Simulation summary

r2SCAN gives a Zn atom (bonded to 5 O at 1.97 to 2.28 Å) in InGaZnO4 quenched into the amorphous state at 3 K ps⁻¹ (quenched structure 3, no defects) (remark: such values missed their lab check; a learned potential made the glass) a QCC C_Q for Zn-67 of 18.0 MHz and an EFG tensor asymmetry of 0.73.